First-principles data

BaPb₂BrF₅ [P4/nmm] was studied in the static χ⁽²⁾, static, by perturbation theory, where its largest static d for like polarisations equals 0.00 pm/V and its powder-averaged static d equals 0.00 pm/V.
Be₂(BO₃)(OH)·H₂O [P1] was studied in r2SCAN, static, by perturbation theory, where its largest static d for like polarisations equals 1.33 pm/V and its powder-averaged static d equals 0.65 pm/V.